First-principles data

According to DFT (PBE), orthorhombic ditantalum carbide [Pnnm] has a magnetization M of 0.00 μ_B/atom.

At the DFT (PBEsol) level, cubic InTi<sub>3</sub>B [Pm-3m] shows a magnetization M of 0.00 μ_B/atom.